DFT results

According to r2SCAN+rVV10, C13H23BrO in P21 has a magnitude of e²qQ/h at the Br site of 475 MHz and a Br NQR frequency ν_NQR (highest line) of 237 MHz.

At the HSE06 hybrid DFT level, monoclinic CsPbCoCl5 in No. 15 shows a calculated energy band gap of 3.99 eV.

At the r2SCAN meta-GGA level, Ti4Mn3Pt in Pmmm shows a volume-specific absorption cross-section σ_abs/V of a small sphere in H₂O (400–700 nm) of 9.9 μm²/μm³ and a volume-specific absorption cross-section σ_abs/V of a small sphere in H₂O (700–1350 nm) of 4.0 μm²/μm³.

According to r2SCAN meta-GGA, triclinic Zr3V4Fe2 in No. 2 has a C45 of -4.2 GPa, a C46 of 6.6 GPa and a C56 of -4.4 GPa.

At the r2SCAN+rVV10 level, monoclinic SrPbSiS4 in No. 11 shows a shortest Si–S bond length of 2.11 Å, a shortest Pb–S bond length of 2.90 Å and a shortest Sr–S bond length of 3.00 Å.

According to HSE06 hybrid DFT, orthorhombic EuCrGeO5 in No. 55 has a maximum magnitude of the atomic-sphere moment μ(Eu) of 5.90 μB and a maximum magnitude of the atomic-sphere moment μ(Cr) of 2.39 μB.

According to r2SCAN+rVV10, C10H8BrS8 in C2/c has a DOS at the Fermi level of 0.065 per eV per atom.

At the r2SCAN meta-GGA level, orthorhombic ScFeRh2Sb2 in No. 31 shows a V/N of 19.4 Å^3/atom.

According to r2SCAN meta-GGA, hexagonal ordered Hf0.5Zr0.5P in No. 186 has a V/N of 18.3 Å^3/atom.

At the r2SCAN+rVV10 level, K3GdP2S8 in P21 shows a V/N of 25.1 Å^3/atom.

At the r2SCAN meta-GGA level, monoclinic Sr3CaZn in No. 12 shows an avg. Bader vol. (Sr) of 37.4 Å3, an avg. Bader vol. (Ca) of 74.5 Å3 and an avg. Bader vol. (Zn) of 41.4 Å3.

According to r2SCAN meta-GGA, tetragonal Sr2Rh4ZnGa3 in No. 115 has a V/N of 18.9 Å^3/atom.

According to r2SCAN meta-GGA, rhombohedral CaPdCuGa in No. 160 has a bare intraband plasma frequency ħω_p of 6.57 eV, a lowest principal unscreened plasma frequency of 4.00 eV, a lowest bulk plasmon energy of 11.51 eV, a plasmonic quality factor −ε_1/ε_2 at 633 nm of 2.3, a solar absorptance of an opaque sample of 30 % and a luminous transmittance of a 10 nm thick film of 62 %.

At the r2SCAN+rVV10 shifted to the HSE06 gap level, monoclinic C7H15ClN2O in No. 4 shows a direct absorption onset at α = 1 μm⁻¹ of 6.79 eV, a calculated E_onset − E_g of 0.10 eV, a direct absorption onset at α = 10 μm⁻¹ of 6.88 eV, an optical absorption coefficient for vertical transitions at a wavelength of 589 nm of 0.00 per μm and an ideal solar cell efficiency η (thickness L = 0.5 μm, direct absorption) of 0.0 %.

At the r2SCAN meta-GGA level, Au7GaGe2 in Cmmm shows a width of the hyperbolic frequency range of 0.00 eV and an avg. Im ε_inter for λ from 800 to 2500 nm of 36.

At the r2SCAN meta-GGA level, monoclinic Co3Ir2 in No. 13 shows a DOS at the Fermi level of 0.86 per eV per atom.

At the r2SCAN meta-GGA level, cuprostibite (dicopper antimonide) shows an avg. Bader vol. (Cu) of 12.7 Å3 and an avg. Bader vol. (Sb) of 23.1 Å3.

According to HSE06 hybrid DFT, monoclinic Y2WO4(TeO3)2 in No. 15 has a calculated min. direct gap of 4.58 eV, a calculated band gap including spin-orbit coupling of 4.52 eV and a calculated spin-orbit-corrected direct band-gap energy of 4.55 eV.

At the r2SCAN meta-GGA level, ErPdGa in Pnma shows a product of resistivity and electron mean free path along the least favourable axis of 24.0 ×10⁻¹⁶ Ω m².

According to r2SCAN+U, orthorhombic AuV2O6 in No. 72 has a magnetization M of 0.00 μB/atom.

According to r2SCAN meta-GGA, ZrRhIr2 in P4/mmm has a V/N of 15.4 Å^3/atom.

At the r2SCAN+rVV10 level, monoclinic ordered SnTe0.25Se0.75 in No. 6 shows a modulus of rigidity of 21.1 GPa, a Young's modulus of elasticity of 53.7 GPa, a Poisson's ratio of 0.27, a calculated density of 6.15 g cm⁻³, an inverse volume compressibility of 37.6 GPa and a universal anisotropy of 3.3.

At the r2SCAN+rVV10 level, orthorhombic La3BiSb2 in No. 71 shows a D(E_F) with spin-orbit interaction of 0.12 per eV per atom.

According to r2SCAN meta-GGA, tetragonal Ba2AuScO4 in No. 123 has an electron eff. mass (ab plane) of 0.75 m₀ and a conduction-band effective mass along c of 6.2 m₀.

According to r2SCAN meta-GGA, AgWAsO6 in P-31c has a C11 of 239 GPa, a C12 of 157 GPa, a C13 of 40.6 GPa, a C33 of 66.4 GPa, a C44 of 12.9 GPa and a C15 of 2.3 GPa.

At the r2SCAN shifted to the HSE06 gap level, SrPtGeO6 in P-31c shows a RI (long-wavelength limit) of 4.04, an ion-clamped dielectric constant of 16.3, an optical constant n at 589 nm of 1.50, a long-wavelength Δn of 1.982, a birefringence at 589 nm of 0.050 and a direct absorption onset at α = 1 μm⁻¹ of 0.45 eV.

According to r2SCAN meta-GGA, tetragonal Eu2MgWO6 in No. 87 has a DOS effective mass m_d* of the conduction band of 2.5 m₀, an effective density of states in the conduction band at 300 K of 9.8e+19 cm⁻³, an energy difference from the first conduction band to the next with the same spin of 0.00 eV, an exchange splitting between the conduction band minima of the two spin channels of 0.15 eV, an effective mass (holes) of 34 m₀ and a hole density-of-states effective mass of 25 m₀.

According to r2SCAN shifted to the HSE06 gap, K2Li4UO6 in P-3m1 has a RI (long-wavelength limit) of 1.76, an ion-clamped dielectric constant of 3.11, an optical constant n at 589 nm of 1.79, a long-wavelength Δn of 0.008, a birefringence at 589 nm of 0.010 and a V-number of 38.

According to r2SCAN+rVV10, monoclinic C11H15AgCl2N2O6S in No. 4 has a formation energy relative to the convex hull of 237 meV per atom, an atomization energy per atom of 4.51 eV per atom and a calculated density of 2.04 g cm⁻³.

At the r2SCAN shifted to the HSE06 gap level, triclinic K4Ni(N3)6·2H2O in No. 2 shows a n at 589 nm along the indicatrix axis 7° from the crystallographic c axis of 1.59, an index of refraction at 7° to the a-axis for a wavelength of 589 nm of 1.62 and an index of refraction at 589 nm for polarization perpendicular to the ac-plane of 2.12.

According to HSE06 hybrid DFT, SrAt3 in P21/m has a calculated energy band gap of 0.00 eV.

At the HSE06 hybrid DFT level, monoclinic K2Li3FeO4 in No. 14 shows a maximum magnitude of the atomic-sphere moment μ(Fe) of 3.74 μB and a maximum magnitude of the atomic-sphere moment μ(O) of 0.20 μB.